DFT results

Q: What does PBEsol on HSE06 geometries give for Rh_{Mg} in B1 MgO (charge 0, spin 1/2, about D4h symmetry, nucleus: Mg with 6 O at 1.98 to 2.12 Å, 4.26 Å from the atom with the most spin, mean of 2 alike) (remark: the isotropic part lacks core polarization)?
A: The isotropic ²⁵Mg hyperfine coupling a is -6.67 MHz and the axial ²⁵Mg hyperfine coupling b (A∥ = a + 2b) is -0.49 MHz.